We ran HSE06 hybrid DFT on manganese replacing phosphorus in AgCu2PS4 (space group Pmn2_1, #31) (1 out of 4) and found that its ΔE_sub is 1.1 eV.
When strontium replacing barium in Ba2Mg6In (space group C2/m, #12) (1 out of 8) is calculated with r2SCAN meta-GGA, the ΔE_sub is 0.0 eV.
We ran PBE0 on lithium replacing silicon in beta-Si3N4 (1 out of 18) and found that its calculated largest energy gap near the Fermi level is 3.839 eV, its net magnetic moment of the simulation cell (spin only) is 3 Bohr magnetons and its maximum spin magnetic moment on a single atom is 0.525 Bohr magnetons. Measurements on undoped Si3N4 (amorphous) find a band gap of 5.0 eV (approximate value).
We ran r2SCAN meta-GGA on Sc3WHf3N8 (space group R-3m, #166) and found that its lattice parameter a is 6.301 angstrom, its c-axis length is 15.53 angstrom, its mass density is 9.013 g cm⁻³, its nearest-neighbor distance averaged over all atoms is 2.166 angstrom and its mean Sc–neighbor distance (6 nearest neighbors) is 2.258 angstrom.
When a (11-20)-oriented AuInSn2 surface (space group R3m, #160) (film 8.7 angstroms in thickness) is calculated with DFT-LDA, the calculated band gap is 0.0 eV.
When a film with its surfaces parallel to the (11-20) planes of PtB (t ≈ 9 Å, outermost Pt atoms replaced with Ag) is calculated with HSE06 hybrid DFT, the calculated band gap is 0.0 eV.
When a (110)-oriented MgScZnIn surface (space group F-43m, #216) (film 7.2 angstroms in thickness) is calculated with DFT-LDA, the calculated band gap is 0.0 eV.
We ran DFT-LDA on the neutral antimony self-interstitial in In4Al2P5Sb (space group P1, #1) (supercell of 48 atoms) and found that its calculated largest energy gap near the Fermi level is 0.284 eV and its calculated energy gap between occupied and unoccupied states is 0.000 eV.
When a neutral vacant nickel site (site 2 of 5) in LaScNi10 (space group Pmmm, #47) (supercell of 24 atoms) is calculated with r²SCAN+rVV10, the DOS within ~0.4 eV of EF is 0.905 states/eV per atom, the DOS spin polarization near EF is -50.38 %, the net magnetic moment of the simulation cell (spin only) is 7.033 Bohr magnetons and the maximum spin magnetic moment on a single atom is 0.595 Bohr magnetons.
When Hf2Rh (space group Fd-3m) is calculated with HSE06 hybrid DFT, the DOS within ~0.4 eV of EF is 0.647 states/eV per atom.
When BaSrLa2Ti4O12 (space group I4/mmm, #139) is calculated with MS1, the DOS within ~0.4 eV of EF is 0.275 states/eV per atom.
When Zr5Ru (space group C2/m, #12) is calculated with rMGGAC, the DOS within ~0.4 eV of EF is 1.039 states/eV per atom.
When Mg3Ga (space group R-3m, #166) is calculated with DFT (PBEsol), the bulk modulus K is 44 GPa.
We ran DFT (PBEsol) on boron replacing nitrogen in Ti3Zn3N (space group Fd-3m, #227) (1 out of 4) and found that its DOS within ~0.4 eV of EF is 0.723 states/eV per atom.
We ran HSE06 hybrid DFT on SrHOI (space group Pnma) and found that its mean atomic volume is 23 Å³ per atom.
We ran r2SCAN meta-GGA on a neutral vacant arsenic site (site 1 of 2) in TaNb5As2P4 (space group P1, #1) (supercell of 48 atoms) and found that its average outward movement of the atoms coordinating the defect site is -0.004 angstrom and its largest displacement magnitude among host-lattice atoms is 0.059 angstrom.